Computed values

rev-vdW-DF2 run on amorphous SiO₂ surface model (OH coverage = 4.1 nm⁻²), band of the torsion of OH bonded to Si (the lower in wavenumber of 2 such; one mode per cell) at the reacting site after the step O-H* + SiMe3(NMe2) → O-SiMe2(NMe2)* + CH4, 1.5 nm² cell (remark: not checked against measurements; one small patch, and a learned potential made the glass; the product may have lower forms) finished: infrared intensity (per cell, field normal to the surface) = 0.0 km/mol
r²SCAN+rVV10 run on H/Si(001)-(2×1), band of the rock of BH2 bonded to Ge and Si (mixed with the bend of SiH bonded to three Si; one mode per cell) at the reacting site after the step BH3(g) + H* → BH2* + H2(g) (at a surface Ge atom next to Si), 2.4 nm² cell (remark: not checked against measurements; this method's intensities are noisy on Si and Ge, and weak ones by twofold or more; the product may have lower forms) finished: infrared intensity (per cell, field normal to the surface) = 0.2 km/mol
r²SCAN+rVV10 run on β-Si3N4(0001) with 6.0 Cl and 6.0 NH per nm², band of the bend of NH bonded to two Si (mixed with the antisymmetric Si-N stretch of NH bonded to two Si; 9 modes per cell), 1.5 nm² cell (remark: not checked against measurements) finished: infrared intensity (per cell, field normal to the surface) = 110 km/mol